DFT results

Within PBEsol+D3(BJ), Cd2TeSe [P-4m2] (remark: without LO-TO splitting) is found to have a top optical phonon of 193 cm⁻¹.
Within DFT (PBEsol), Cr3GaO [Pm-3m] (remark: doubtful) is found to have a lowest optical phonon at the zone centre (negative if imaginary) of 46.01 cm⁻¹.
hexagonal Ga1 In1 Li2 O4 [P-6m2, no. 187] was studied in AM05, where its calculated band gap equals 2.09 eV.
Ni2PBr [P3m1] was studied in revTPSS, where its calculated band gap equals 0.00 eV.
Within PET-MAD-S 1.6 (machine-learned potential), rhombohedral C2 Mo1 Ta1 [R-3m, no. 166] (P = 9 GPa) is found to have a volume of 10.4 Å³ per atom.
In the lab, unstrained S2 W1 (P63/mmc) shows a band gap of 1.35 eV (indirect). Within r²SCAN+D3(BJ)-ATM, hexagonal S2 W1 [P63/mmc, no. 194] (-1.2% biaxial strain parallel to (0001)) is found to have a calculated band gap of 1.22 eV.
tetragonal Mg1 Se2 Sn1 [P4/mmm, no. 123] was studied in revPBE, where its volume equals 25.2 Å³ per atom.
Within DFT (PBE), Ti6AlSiC4 [P-6m2] (at 2 GPa) is found to have a change in volume of -1.146 %.